Relaxed structures from a DFT study of the reaction O-H* + SiH3(NiPr2) → O-SiH3* + HNiPr2 (first ligand exchange) on GaN(0001), with OH on three in four of the top Ga atoms and H2O on the rest

They can include metastable forms and reference structures, such as a clean host or a free molecule. Learned potentials proposed many of the starting structures, and made any amorphous part.

A slab (Ga48H26N48O12Si), relaxed in r2SCAN+rVV10 with the first 57 atoms held:
135
Lattice="11.0056 0 0 -5.5028 9.5311 0 0 0 30" pbc="T T F"
H 1.828 0.011 6
H -0.904 1.588 6.001
H 1.827 3.166 6.001
H 7.331 3.188 6
H 4.599 4.765 6.001
H 7.33 6.343 6
H 1.828 6.365 6.001
H -0.904 7.942 6.001
H 1.828 9.52 6.001
N 7.339 0.003 7.021
N 4.586 1.588 6.954
N 10.085 1.588 7.021
N 1.836 3.18 7.021
N 7.339 3.174 7.02
N -0.917 4.766 6.954
N 4.582 4.765 7.021
N -3.667 6.357 7.02
N 1.836 6.351 7.021
N -0.921 7.942 7.021
N 4.586 7.943 6.954
N -3.667 9.528 7.02
Ga 3.708 0.068 7.604
Ga 0.917 1.588 7.64
Ga 6.341 1.589 7.604
Ga 3.708 3.109 7.604
Ga -1.795 3.245 7.604
Ga 0.839 4.766 7.604
Ga 6.42 4.765 7.64
Ga -1.795 6.286 7.604
Ga 3.708 6.422 7.604
Ga 0.917 7.943 7.64
Ga 6.342 7.943 7.604
Ga 3.708 9.463 7.604
N 3.668 0 9.56
N 9.171 0 9.56
N 0.917 1.589 9.56
N 6.42 1.589 9.56
N -1.834 3.177 9.56
N 3.668 3.177 9.56
N 0.917 4.766 9.56
N 6.42 4.766 9.56
N -1.834 6.354 9.56
N 3.668 6.354 9.56
N -4.586 7.943 9.56
N 0.917 7.943 9.56
Ga 1.834 0 10.198
Ga 7.337 0 10.198
Ga -0.917 1.589 10.198
Ga 4.586 1.589 10.198
Ga 1.834 3.177 10.198
Ga 7.337 3.177 10.198
Ga -0.917 4.766 10.198
Ga 4.586 4.766 10.198
Ga -3.669 6.354 10.198
Ga 1.834 6.354 10.198
Ga -0.917 7.943 10.198
Ga 4.586 7.943 10.198
N -0.912 1.602 12.131
N 1.835 3.172 12.143
N 7.334 3.162 12.143
N -0.918 4.776 12.143
N 4.589 4.769 12.141
N 7.342 6.341 12.137
N 1.829 6.354 12.141
N -0.912 7.944 12.146
N 4.584 7.955 12.133
N -3.667 9.526 12.132
N 1.824 9.527 12.147
N 4.586 1.589 12.154
Ga 9.168 0.022 12.769
Ga 0.918 1.576 12.782
Ga 6.416 1.58 12.822
Ga -1.834 3.189 12.79
Ga 3.671 3.179 12.784
Ga 0.913 4.762 12.788
Ga 6.43 4.752 12.784
Ga -1.832 6.361 12.806
Ga 3.666 6.367 12.762
Ga -4.581 7.933 12.764
Ga 0.916 7.937 12.813
Ga -1.838 9.528 12.798
N 9.177 0.042 14.701
N 0.929 1.567 14.717
N -1.836 3.201 14.719
N 3.671 3.201 14.75
N 6.427 4.735 14.722
N 0.919 4.751 14.735
N 3.678 6.384 14.704
N 6.418 7.918 14.694
N -1.848 9.523 14.737
N 6.406 1.563 14.79
N -1.841 6.368 14.757
N 0.924 7.918 14.765
Ga 1.825 3.163 15.306
Ga 4.602 4.793 15.285
Ga 4.593 7.98 15.263
Ga -0.906 1.626 15.366
Ga 4.559 1.579 15.392
Ga 7.354 3.156 15.409
Ga -0.924 4.772 15.404
Ga 1.851 6.329 15.384
Ga 7.326 6.339 15.365
Ga -0.917 7.946 15.403
Ga -3.681 9.503 15.381
Ga 1.855 9.507 15.397
O 4.231 1.73 17.208
O -0.677 1.836 17.174
O 1.915 2.86 17.224
O 7.589 3.193 17.22
O -0.793 5.068 17.199
O 4.638 5.086 17.2
O 2.233 6.115 17.173
O 6.996 6.353 17.188
O 4.592 8.244 17.183
O -0.835 8.252 17.201
O -3.985 9.365 17.199
O 2.249 9.356 17.198
H 2.782 2.333 17.395
H 3.771 5.553 17.427
H 5.45 5.646 17.403
H 3.722 8.737 17.379
H 5.396 8.813 17.388
H 1.119 2.345 17.499
H -3.621 8.524 17.517
H 4.291 0.852 17.613
H 9.475 2.06 17.576
H 7.597 5.737 17.632
H 6.852 2.797 17.7
H -0.984 4.273 17.709
H 1.482 5.74 17.654
H 1.6 8.817 17.663
Si -0.889 7.717 18.736
H -2.079 6.898 19.064
H 0.343 6.986 19.128
H -0.95 8.944 19.585

A slab (Ga48H26N48O12Si), relaxed in r2SCAN+rVV10 with the first 57 atoms held:
135
Lattice="11.0056 0 0 -5.5028 9.5311 0 0 0 30" pbc="T T F"
H 1.828 0.011 6
H -0.904 1.588 6.001
H 1.827 3.166 6.001
H 7.331 3.188 6
H 4.599 4.765 6.001
H 7.33 6.343 6
H 1.828 6.365 6.001
H -0.904 7.942 6.001
H 1.828 9.52 6.001
N 7.339 0.003 7.021
N 4.586 1.588 6.954
N 10.085 1.588 7.021
N 1.836 3.18 7.021
N 7.339 3.174 7.02
N -0.917 4.766 6.954
N 4.582 4.765 7.021
N -3.667 6.357 7.02
N 1.836 6.351 7.021
N -0.921 7.942 7.021
N 4.586 7.942 6.954
N -3.667 9.528 7.02
Ga 3.708 0.068 7.604
Ga 0.917 1.588 7.64
Ga 6.341 1.589 7.604
Ga 3.708 3.109 7.604
Ga -1.795 3.245 7.604
Ga 0.839 4.766 7.604
Ga 6.42 4.765 7.64
Ga -1.795 6.286 7.604
Ga 3.708 6.422 7.604
Ga 0.917 7.942 7.64
Ga 6.342 7.943 7.604
Ga 3.708 9.463 7.604
N 3.668 0 9.56
N 9.171 0 9.56
N 0.917 1.588 9.56
N 6.42 1.588 9.56
N -1.834 3.177 9.56
N 3.668 3.177 9.56
N 0.917 4.766 9.56
N 6.42 4.766 9.56
N -1.834 6.354 9.56
N 3.668 6.354 9.56
N -4.586 7.943 9.56
N 0.917 7.943 9.56
Ga 1.834 0 10.198
Ga 7.337 0 10.198
Ga -0.917 1.588 10.198
Ga 4.586 1.588 10.198
Ga 1.834 3.177 10.198
Ga 7.337 3.177 10.198
Ga -0.917 4.766 10.198
Ga 4.586 4.766 10.198
Ga -3.668 6.354 10.198
Ga 1.834 6.354 10.198
Ga -0.917 7.943 10.198
Ga 4.586 7.943 10.198
N -0.913 1.603 12.133
N 1.837 3.175 12.144
N 7.333 3.163 12.144
N -0.918 4.771 12.144
N 4.588 4.77 12.14
N 7.342 6.342 12.132
N 1.827 6.355 12.144
N -0.91 7.941 12.145
N 4.584 7.954 12.135
N -3.668 9.527 12.129
N 1.826 9.526 12.149
N 4.586 1.59 12.151
Ga 9.17 0.021 12.771
Ga 0.919 1.578 12.779
Ga 6.414 1.579 12.818
Ga -1.836 3.188 12.795
Ga 3.672 3.18 12.785
Ga 0.912 4.763 12.793
Ga 6.428 4.756 12.78
Ga -1.833 6.357 12.803
Ga 3.664 6.366 12.765
Ga -4.579 7.933 12.764
Ga 0.916 7.938 12.819
Ga -1.837 9.527 12.79
N 9.184 0.039 14.706
N 0.929 1.572 14.711
N -1.844 3.195 14.735
N 6.424 4.743 14.712
N 0.916 4.752 14.744
N -1.844 6.361 14.747
N 3.676 6.383 14.709
N 6.425 7.921 14.692
N -1.848 9.526 14.721
N 6.404 1.562 14.787
N 3.676 3.202 14.75
N 0.923 7.925 14.775
Ga 1.831 3.164 15.308
Ga 4.605 4.793 15.291
Ga 4.6 7.975 15.261
Ga -0.903 1.623 15.364
Ga 4.556 1.577 15.39
Ga 7.333 3.161 15.389
Ga -0.931 4.777 15.409
Ga 1.848 6.333 15.394
Ga 7.328 6.342 15.374
Ga -0.932 7.95 15.401
Ga -3.674 9.509 15.372
Ga 1.86 9.511 15.398
O 4.156 1.649 17.191
O -0.569 1.88 17.156
O 1.916 2.867 17.221
O 7.351 3.289 17.192
O -0.836 5.081 17.216
O 4.644 5.081 17.203
O 2.224 6.13 17.187
O 7.002 6.314 17.195
O -1.008 8.187 17.216
O 4.685 8.226 17.179
O -3.974 9.362 17.194
O 2.313 9.455 17.19
H 2.772 2.308 17.378
H 3.791 5.56 17.438
H 5.475 5.621 17.405
H 3.863 8.744 17.421
H 5.556 8.736 17.364
H 1.108 2.342 17.466
H 4.225 0.768 17.59
H 7.592 5.665 17.605
H -3.364 8.703 17.557
H 9.675 1.813 17.746
H -0.819 4.243 17.693
H 1.482 5.721 17.652
H -0.943 7.336 17.669
H 1.611 9.109 17.753
Si 7.229 2.771 18.714
H 6.27 1.665 18.938
H 8.564 2.302 19.204
H 6.841 3.919 19.578

A slab (Ga48H26N48O12Si), relaxed in r2SCAN+rVV10 with the first 57 atoms held:
135
Lattice="11.0056 0 0 -5.5028 9.5311 0 0 0 30" pbc="T T F"
H 1.828 0.011 6
H -0.904 1.588 6.001
H 1.827 3.166 6.001
H 7.331 3.188 6
H 4.599 4.765 6.001
H 7.33 6.343 6
H 1.828 6.365 6.001
H -0.904 7.942 6.001
H 1.828 9.52 6.001
N 7.339 0.003 7.021
N 4.586 1.588 6.954
N 10.085 1.588 7.021
N 1.836 3.18 7.021
N 7.339 3.174 7.02
N -0.917 4.766 6.954
N 4.582 4.765 7.021
N -3.667 6.357 7.02
N 1.836 6.351 7.021
N -0.921 7.942 7.021
N 4.586 7.943 6.954
N -3.667 9.528 7.02
Ga 3.708 0.068 7.604
Ga 0.917 1.588 7.64
Ga 6.341 1.589 7.604
Ga 3.708 3.109 7.604
Ga -1.795 3.245 7.604
Ga 0.839 4.766 7.604
Ga 6.42 4.765 7.64
Ga -1.795 6.286 7.604
Ga 3.708 6.422 7.604
Ga 0.917 7.943 7.64
Ga 6.342 7.943 7.604
Ga 3.708 9.463 7.604
N 3.668 0 9.56
N 9.171 0 9.56
N 0.917 1.589 9.56
N 6.42 1.589 9.56
N -1.834 3.177 9.56
N 3.668 3.177 9.56
N 0.917 4.766 9.56
N 6.42 4.766 9.56
N -1.834 6.354 9.56
N 3.668 6.354 9.56
N -4.586 7.943 9.56
N 0.917 7.943 9.56
Ga 1.834 0 10.198
Ga 7.337 0 10.198
Ga -0.917 1.589 10.198
Ga 4.586 1.589 10.198
Ga 1.834 3.177 10.198
Ga 7.337 3.177 10.198
Ga -0.917 4.766 10.198
Ga 4.586 4.766 10.198
Ga -3.669 6.354 10.198
Ga 1.834 6.354 10.198
Ga -0.917 7.943 10.198
Ga 4.586 7.943 10.198
N -0.912 1.598 12.13
N 1.834 3.173 12.142
N 7.334 3.162 12.145
N -0.918 4.775 12.137
N 4.586 4.768 12.143
N 7.335 6.34 12.133
N 1.831 6.358 12.139
N -0.914 7.943 12.146
N 4.587 7.954 12.136
N -3.66 9.524 12.133
N 7.325 -0.001 12.151
N 4.59 1.591 12.158
Ga 9.167 0.018 12.769
Ga 0.92 1.573 12.774
Ga 6.417 1.584 12.834
Ga -1.831 3.189 12.783
Ga 3.668 3.178 12.786
Ga 0.912 4.768 12.78
Ga 6.426 4.752 12.786
Ga -1.84 6.358 12.798
Ga 3.666 6.367 12.767
Ga -4.577 7.932 12.77
Ga 0.914 7.938 12.815
Ga -1.83 9.53 12.804
N 3.671 0.003 14.746
N 9.18 0.035 14.704
N 0.931 1.563 14.704
N -1.825 3.197 14.713
N 6.418 4.73 14.721
N 0.915 4.763 14.723
N -1.859 6.357 14.736
N 3.679 6.386 14.713
N 6.429 7.923 14.704
N 6.414 1.572 14.821
N 3.66 3.196 14.752
N 0.919 7.921 14.761
Ga -0.901 1.618 15.345
Ga 1.812 3.171 15.29
Ga 4.593 4.785 15.292
Ga 4.603 7.979 15.269
Ga 4.562 1.585 15.415
Ga 7.367 3.169 15.401
Ga -0.92 4.782 15.387
Ga 1.848 6.337 15.389
Ga 7.319 6.338 15.384
Ga -0.931 7.936 15.409
Ga -3.662 9.51 15.38
Ga 1.859 9.496 15.406
O -0.644 1.789 17.166
O 4.196 1.752 17.206
O 1.685 2.918 17.214
O 7.705 3.338 17.211
O -0.721 5.022 17.194
O 4.598 5.067 17.205
O 2.188 6.082 17.184
O 6.956 6.222 17.198
O -0.977 8.039 17.223
O 4.692 8.233 17.189
O 2.26 9.341 17.196
O -3.927 9.398 17.201
H 0.79 2.446 17.383
H 3.721 5.524 17.423
H 5.411 5.644 17.393
H 5.551 8.731 17.399
H 3.871 8.752 17.434
H 2.433 2.321 17.452
H 7.386 5.416 17.527
H 9.569 2.181 17.563
H 1.45 5.626 17.613
H -0.936 7.138 17.58
H -3.231 8.847 17.591
H -1.369 4.504 17.685
H 1.589 8.84 17.678
H 7.129 2.811 17.779
Si 4.728 1.551 18.732
H 6.22 1.584 18.794
H 4.275 0.282 19.343
H 4.214 2.683 19.547
